Simulation summary

According to r²SCAN with HSE06 band edges, a H monovacancy (V_H) in tetragonal Na₂Li(NH₂)₃ [P4₂/m, no. 84] (Wyckoff site 8k, x = 0.24, y = 0.31, z = 0.43, equilibrated with the competing phases the host would decompose into) (remark: further charges may be stable) has a formation energy with Fermi level in mid gap of 1.75 eV.